hexafluorobutadiene adsorbed on Si(111), with one H on each top Si atom, coverage 0.87 per nm², intact | r2SCAN+rVV10 | adsorbate net charge from Bader analysis: -0.03 e | vacuum level shift upon adsorption: -0.09 eV
gaseous BrF5, name: bromine pentafluoride | ωB97M-V//ωB97X-D3(BJ) | F 2p character of the added electron's orbital in the geometry-optimised anion: 50 % | Br 4p character of the added electron's orbital in the geometry-optimised anion: 46 % | √⟨r²⟩ of the excess-electron orbital at the anion's equilibrium structure: 1.6 angstrom
InGaZnO4 (P2/m), Mg_{Zn}–H_{i} center, Ga and Zn ordered in rows, charge +1, C1 symmetry, local vibrational mode: the highest of 3, mainly a stretch of O-H | RPBE at r2SCAN's lattice | harmonic frequency: 3531 cm⁻¹
SiC (F-43m), P replacing C at the coherent twin interface with (111) twin plane, rotational twin, defect charge q = +1 | PBEsol on r2SCAN geometries (remark: not checked against measurements) | dopant segregation energy at the site closest to the fault plane, taken from the side of the polar fault with the lower dopant energy, negative values meaning segregation is favored: 0.040 eV | minimum segregation energy over sites near the planar fault, for the side of the polar fault on which the defect has the lower energy, negative if bound to the fault: -0.031 eV
bare Ru(0001) slab, reaction HfCp2Cl2 → Hf(C5H5)2Cl* + Cl* (HfCp2Cl2 = dichlorobis(cyclopentadienyl)hafnium) at a full inhibitor layer of acetic acid (bound by AcOH → C2H3O2* + ½ H2; 7.6 per nm²), less one molecule per cell,, 1.57 nm² surface unit cell | optB88-vdW//r2SCAN+rVV10 (remark: not checked against measurements; an unconfirmed saddle) | TS energy relative to separated reactants: 1.21 eV | transition-state energy relative to the adsorbed state: 1.85 eV | change in transition-state energy on inhibition, inhibited minus uninhibited, most favourable site on each surface: 2.74 eV
free-standing HfO2(111) (rhombohedral R3 parent phase, thickness of 4 cation layers), planes indexed in a 5.1 Å × 5.1 Å × 5.1 Å cell, no surface passivation, +/− faces refer to the polarization as cleaved | r2SCAN+rVV10 (remark: this method missed its lab check; the film left that phase as it relaxed, and what it became depends on the search) | deviation of the cation interplanar spacing d_1,2 from its bulk value (planes indexed from the surface with positive polarization charge): -1.4 % | deviation of the cation interplanar spacing d_2,3 from its bulk value (planes indexed from the surface with positive polarization charge): -1.0 % | deviation of the cation interplanar spacing d_3,4 from its bulk value (planes indexed from the surface with positive polarization charge): -1.5 %
SiCl3 adsorbed on Mo/Si-terminated tetragonal MoSi2(110) | rev-vdW-DF2 | smallest bond length between Cl of the adsorbate and Mo of the surface: 2.65 angstrom | smallest bond length between Si of the adsorbate and Mo of the surface: 2.51 angstrom | nearest-neighbor distance from adsorbate Si to surface Si: 2.71 angstrom | longest Cl-Si bond length in the adsorbate: 2.34 angstrom
acid ionization [SbCl2(OH)(H2O)](aq) ⇌ H⁺(aq) + [SbCl2(OH)2]⁻(aq) | ωB97M-V/C-PCM//B3LYP-D4 with no outer waters and a literature proton hydration energy (remark: the same calculation in ωB97M-V/SMD missed its lab check) | pK_a at 25 °C: -2.2
(001) slab in vacuum with 4 cation layers cleaved from bulk α-PbO2-type TiO2 (space group Pbcn), indices based on a 4.5 × 5.5 × 4.9 Å unit cell, bare surfaces | HSE06 on r2SCAN+rVV10 geometries (remark: not checked against measurements; these methods wrongly put other TiO2 phases below rutile) | total energy minus that of the bulk rutile (P42/mnm) phase: 433.6 meV per cation | bulk energy of the corresponding polymorph with respect to rutile (P42/mnm): -6.7 meV per cation
gas-phase dissociative electron attachment e⁻ + TeMe(NCO) → TeMe + NCO⁻ | B2GP-PLYP-D3(BJ)//ωB97X-D3(BJ) (remark: not checked against measurements) | thermochemical threshold Eth(0 K): -0.94 eV
the reaction Ta(CH3)2NCl2* + H* → Ta(CH3)NCl2* + CH4* on N-terminated ε-TaN(10-11) | rev-vdW-DF2 (remark: a lower path, on which other bonds change too, may exist; a much lower path may exist) | dTS(Ta-C), breaking bond: 2.35 angstrom | transition-state C–H distance for the bond being formed: 1.55 angstrom | TS imaginary mode frequency with a frozen slab (absolute value): 593 cm⁻¹ | net Bader charge of the adsorbate at the transition state: -1.08 e | zero-point vibrational energy correction to the forward reaction barrier: 0.00 eV
gaseous SiCl4, name: silicon tetrachloride | ωB97X-D3(BJ) | distance from central Si to ligand Cl: 2.017 angstrom | Cl-Si-Cl bond angle (min.): 109 deg | largest angle subtended at Si by two Cl atoms: 110 deg
Si dangling bond back-bonded to three O atoms near the interface of SiO2 on Si0.75Ge0.25(001) strained to Si, 3.6 Å into the amorphous SiO2 from interface 2, total charge +1, reaction: Si-H + H on an anion → bare Si + H2 | hybrid DFT (HSE06) (remark: one path at one site in one model; this method missed its lab check) | EIS relative to isolated DB⁰ + H2(g) + h⁺ at the Si0.75Ge0.25 VBM: -0.49 eV | ΔE of the transition state vs. lone neutral DB, free H2 and one hole at E_VBM(Si0.75Ge0.25): 0.26 eV | final-state energy relative to the isolated neutral dangling bond, gas-phase H2 and a hole at the Si0.75Ge0.25 VBM: -0.08 eV
a free-standing (11-20) film of 6 cation layers cut from α (corundum, R-3c) Al2O3, indexed on a 4.8 × 4.8 × 13.0 Å cell, with 2 × (O replaced by 2 F) on each face per 36 Å² cell | one-shot HSE06 on r2SCAN+rVV10 orbitals and geometries (remark: not checked against measurements; the k-mesh can miss a band edge) | electron affinity from the bulk CBM, averaged over both surfaces: 2.31 eV
bare (100) face of TiN, reaction [CH3S]* + Ru(tmm)(CO)3 → [CH3S]Ru(tmm)(CO)2* + CO (Ru(tmm)(CO)3 = tricarbonyl(trimethylenemethane)ruthenium) at a full inhibitor layer of methanethiol (bound by MeSH → CH3S* + ½ H2; 6.2 per nm²), less one molecule per cell,, 1.78 nm² surface unit cell | optB88-vdW//r2SCAN+rVV10 (remark: not checked against measurements) | reaction energy from the separated reactants to the adsorbed products: 1.20 eV | reaction energy to the fully separated products, referenced to the separated reactants: 1.10 eV
aqueous-phase scission of the germanium–sulfur bond in GeH2(OH)-SGeH3 (a molecular model for GeS2) by the OH⁻ ion, 3 extra explicit H2O, [etchant] = 1 M, associative pathway | ωB97M-V/SMD//B3LYP-D4 (remark: this method missed its lab check; the change with temperature is unreliable) | effective activation Gibbs energy at 80 °C (maximum rise above the lowest preceding minimum, reactants included): 51.0 kJ mol⁻¹ | log10(k_Eyring/s⁻¹) per bond at 80 °C with 1 mol/L etchant: 5.3
monoclinic (P21/c) ZrO2 with Sc on 6.25% of the cation sites and compensating vacancies on 1.56% of the O sites, clamped to the polar phase's (001) plane at +3% biaxial strain, in its own lowest orientation, one quasi-random Zr30Sc2O63 cell | r2SCAN+rVV10 | mean qB(Sc): 2.12 e | mean qB(Zr): 2.68 e | mean qB(O): -1.34 e
electron-impact fragmentation of ZrOCl gas into the cation ZrCl⁺ and the atomic anion O⁻ | B2GP-PLYP-D3(BJ)//ωB97X-D3(BJ) (remark: not checked against measurements) | thermochemical threshold Eth(0 K): 13.16 eV
Ge(100)-2×1 surface saturated with H–Ge–Ge–OH dimers, all oriented the same way within a row, N atom (in C6H18HfN3; bonded to 2 C and Hf; one of 3 alike) of the adsorbed product of the step O-H* + Hf(NMe2)4 → O-Hf(NMe2)3* + HNMe2, at a coverage of 0.78/nm² | HSE06 ΔSCF on r2SCAN+rVV10 geometries (remark: not checked against measurements; the product may have lower forms) | N 1s binding energy shift relative to N bonded to 2 C and one Hf in gas-phase TDMAH: -0.39 eV
amorphous Si3N4 with 4.3 NH2 and 4.3 NH per nm², reaction [C5HF6O2]* + MoCl5 → Cl* + [C5HF6O2]MoCl4 at a full inhibitor layer of hexafluoroacetylacetone (enol) (bound by Hhfac + NH2* → C5HO2F6* + NH3; 1.7 per nm²), 1.16 nm² cell | HSE06-D3(BJ)//r2SCAN+rVV10 (remark: not checked against measurements; a higher saddle may lie on the way; its edge-sharing tetrahedra may be unusually reactive; its electronic state is in doubt; one patch of a glass that a learned potential made; the slab has a lower form) | transition-state energy relative to the adsorbed state: 2.45 eV
wurtzite BeO, Cu_{Be} center, growth conditions chosen to minimise the dopant's formation energy, chemical potentials of -0.47 eV (Cu) and -4.85 eV (Be) referenced to the elements | r2SCAN with HSE06 band edges (remark: not checked against measurements) | charge-state +2 formation energy (EF at the VB maximum): -0.07 eV | charge-state +1 formation energy (EF at the VB maximum): 0.24 eV | charge-state 0 formation energy (EF at the VB maximum): 1.97 eV | charge-state -1 formation energy (EF at the VB maximum): 6.13 eV | charge-state -2 formation energy (EF at the VB maximum): 16.12 eV | defect formation energy at mid-gap: 1.35 eV
rocksalt CaO, stress-free, space group Fm-3m | r2SCAN+rVV10 (remark: not checked against measurements) | O-projected weight of the valence band edge: 0.99 | normalized projection of the CBM onto Ca atoms: 0.98
gas-phase reaction Al(CH2CHCH2)I2 → AlI + CH2CHCH2I | transition-state theory on ωB97M(2)//PBE0-D3(BJ) with Lindemann falloff (remark: the same calculation in ωB97M-V missed its lab check on main-group rates; the saddle lies below the separated products; a bond opens before this saddle, over an unknown barrier) | log10 of the upper limit to the rate constant in s⁻¹ at 300 °C in 100 Pa of N2: -9.7
reaction W((CH3)3CN)(N(CH3)2)2* → W(N(CH3)2)2* + (CH3)3CN* on Si-terminated tetragonal WSi2(112) | harmonic transition-state theory on rev-vdW-DF2 (remark: this method missed its lab check on barriers) | log10 of the rate constant of the forward reaction in s⁻¹ at 200 °C: 0.9 | log10 of the rate constant of the forward reaction in s⁻¹ at 300 °C: 3.0 | log10 of the rate constant of the forward reaction in s⁻¹ at 400 °C: 4.5 | log₁₀(k_−1/s⁻¹), reverse step, per site with θ = 1 for each reacting adsorbate, T = 300 °C: 0.2